| formula | symmetry | case | functional | remark | result |
|---|---|---|---|---|---|
| amorphous Ga2O3 | - | O atom (bonded to 4 Ga at 1.93 to 2.10 Å), defect-free, quenched sample 7 | LAK on r²SCAN geometries | such values missed their lab check; a learned potential made the glass | C_Q(¹⁷O) -1.77 MHz |
| 4H-SiC | P6_3mc, no. 186 | complex formed by a vanadium-for-Si substitution and a Ge-for-Si substitution, 4H polytype, Si(h) and Si(k) sites, q = 0, S = 1/2, symmetry ~Cs | r²SCAN on HSE06 geometries | - | total spin population on the C atoms -0.05 electrons; total spin population on the Ge atoms 0.00 electrons; total spin population on the Si atoms 0.08 electrons; total spin population on the V atoms 0.97 electrons |
| Ge | - | F_i-Al_Ge associate, at the measured lattice, charge -2, C3v symmetry, local vibrational mode: the highest of 2, mainly a stretch of Al-F | RPBE | - | harmonic mode frequency ω (64-site supercell, Brillouin zone sampled at one point) 506 cm^-1 |
| an O vacancy in amorphous In-Ga-Sn oxide (In:Ga:Sn = 4:1:1) | - | mean over 3 sites with 3 In + 1 Ga around the O site | HSE06 | a learned potential made the glass; probably too shallow; leaves out levels buried in the valence band; some of its traps are shallow in r2SCAN, and may ionise in a larger cell | filled Kohn-Sham defect level relative to the conduction band minimum, charge 0 -0.68 eV |